Simulation summary

product-complex minimum on the gas-phase potential energy surface for the protolysis Rh(CH2CHCH2)3 + CH3OH → Rh(CH2CHCH2)2(CH3O) + CH3CHCH2, multiplicity = 1 by ωB97X-D3(BJ) -> H-C distance (bond that the reaction forms) 1.10 Å, H-C Mayer bond order (bond that the reaction forms) 0.95
α-quartz SiO2 (P3221), interstitial Li, charge +1, atom: O with 2 Si at 1.65 Å and 1 Li at 1.98 Å, 2.0 Å from the defect by PBEsol ΔSCF on r²SCAN geometries (remark: such values missed their lab check) -> core-level O 1s binding-energy shift (relative to the perfect crystal) 1.46 eV
an isolated pair of neutral C and Hf atoms, lowest electronic state found, classical scattering by the repulsive part of the potential, by centre-of-mass energy by scalar-relativistic r²SCAN (remark: not checked against measurements) -> momentum-transfer cross section (at 100 eV) 2.55 Å², momentum-transfer cross section (at 300 eV) 1.55 Å², momentum-transfer cross section (at 1000 eV) 0.773 Å², momentum-transfer cross section (at 3000 eV) 0.362 Å²
amorphous mixed oxide of indium, gallium and zinc in the atomic proportions 2:1:1, O atom (bonded to 3 In and 1 Zn; to 4 In without the defect; 3.85 Å from the defect) at interstitial H (charge +1; as a hydroxyl; nearest metals Ga at 2.4 Å, In at 2.5 Å, Zn at 2.6 Å, In at 2.6 Å and Zn at 3.0 Å) by LAK on r²SCAN geometries (remark: such values missed their lab check; a learned potential made the glass) -> quadrupole coupling C_Q of ¹⁷O -3.57 MHz